Compound; Space group; Functional; B0 [GPa]; lab value
moganite (SiO₂); -; DFT (r2SCAN); 26; SiO2 (phase not stated): bulk modulus = 38 GPa (silica)
tetragonal BaSnP; P4/nmm; DFT (r2SCAN); 38; -
orthorhombic GdIrAl₂; Cmcm; DFT (r2SCAN); 98; -
PaSc3; P-6m2; DFT (r2SCAN); 63; -
ZrW2; Fd-3m; DFT (r2SCAN); 222; -
hexagonal Ba₂RhZn; P6₃/mmc; r2SCAN+rVV10; 20; -
tetragonal Cu₄ZrS₄; I4̄2m; r2SCAN+rVV10; 85; -
antiperovskite Sc₃AlN; -; r2SCAN+rVV10; 118; -
Sr4Sn3O10; Pbca; DFT (r2SCAN); 144; -
orthorhombic PbTb₂Te₄; Pnma; r2SCAN+rVV10; 41; -
orthorhombic TaNb₂C₂; Immm; DFT (r2SCAN); 245; -
hexagonal La₃BeInS₇; P6₃; DFT (r2SCAN); 54; -
monoclinic NaNi₃O₅; P2₁/m; DFT (r2SCAN); 125; -
tetragonal ZrTiPd; P4/nmm; DFT (r2SCAN); 138; -
monoclinic In₃₁OsTe₁₆S₃₂; Cm; r2SCAN+rVV10; 20; -
cubic Cd₂Ir₂O₇; Fd3̄m; r2SCAN+rVV10; 197; -
rhombohedral CaCu₃S₃; R3̄; DFT (r2SCAN); 71; -
Li2CuP; P63/mmc; DFT (r2SCAN); 64; -
scheelite-type SrMoO4; I41/a; r2SCAN+U; 73; bulk modulus = 73 GPa
cubic Ta₇Mo; Im3̄m; DFT (r2SCAN); 211; -
cubic Ag₃GeO₄; P4̄3n; DFT (r2SCAN); 103; -
orthorhombic BaCoO₂; Cmcm; DFT (r2SCAN); 81; -
LaCu2Ga2; P4/nmm; r2SCAN+rVV10; 97; -
vacancy-ordered double perovskite Cs₂HfI₆; -; DFT (r2SCAN); 10; -